InGaZnO₄ (amorphous, low density, 4.75 g/cm³), O atom (bonded to 1 In, 1 Ga and 1 Zn; 2.78 Å from the defect) at an O vacancy holding one H (charge -1; as H on metal; the missing O was bonded to 2 In and 1 Ga; nearest metals Ga at 1.9 Å, In at 2.0 Å, In at 3.1 Å, Zn at 3.1 Å and In at 3.8 Å) by HSE06 on r2SCAN geometries (remark: such values missed their lab check; a learned potential made the glass; it may ionize in a larger cell; metals trap two of the electrons, and in HSE06 such forms are almost never as stable as charge +1) -> C_Q(¹⁷O) 5.49 MHz
N-for-O substitution in amorphous In-Ga oxide with 1 In to every 2 Ga, for EF at the conduction band minimum and ½N₂ and ½O₂ reservoirs, at the oxygen site formerly bound to gallium at 1.86, 1.87 and 2.06 Å by DD-PBE0 (remark: a learned potential made the glass; not checked against measurements, and a related check on crystals missed; one site in one model) -> ΔEf (charge +1) 6.35 eV, ΔEf (charge -1) 3.29 eV
isolated system of one neutral hydrogen atom and one neutral vanadium atom, most stable electronic state found within the spin-unrestricted approach by scalar-relativistic r2SCAN -> twice the total spin projection (2S_z) at 0.05 Å 6, twice the total spin projection (2S_z) at 0.07 Å 6, twice the total spin projection (2S_z) at 0.1 Å 6, twice the total spin projection (2S_z) at 0.125 Å 6, twice the total spin projection (2S_z) at 0.15 Å 6, twice the total spin projection (2S_z) at 0.2 Å 4
alpha-quartz SiO2 (space group P3221), Se on O's site, net spin 1 μB at charge -1 and 0 μB at charge -2, in a metastable form at charge -2 by DFT-HSE06 (remark: one charge is never the lowest (negative U); it has rearranged away from the named sites) -> double acceptor level (-1/-2) above Ev 7.43 eV, double acceptor level (-1/-2) below Ec 0.39 eV